{"compound": "O vacancy with 2 N in place of 2 O beside it near the interface of monoclinic HfO2(001) on amorphous SiO2", "system": "at a depth of 0.7 Å in monoclinic HfO₂ from interface 1", "method": "TASK", "remark": "one site in one model; a metastable level in HSE06; involves a charge at which two N have bonded as N2 or its anion; the defect moves or rebonds away from this site; a nearby site is lower; a lower state of another sort isn't counted; the same calculation in HSE06 missed its lab check", "Fermi level above the monoclinic HfO₂ VBM at which charge states +4 and +3 have equal formation energy [eV]": 0.56}